First-principles data

Crystal, Space group, Theory, Remark, ΔH_mix relative to Ca2MgS3 (Immm) and Ca2MgTe3 (Immm) [meV atom⁻¹]
Ca2MgTeS2, Immm, SevenNet-0 (machine-learned potential), doubtful: the cell and its end members may not have kept one structure, 64.73
Ca2MgTe2S, Immm, PBEsol, doubtful: the cell and its end members may not have kept one structure, 42.77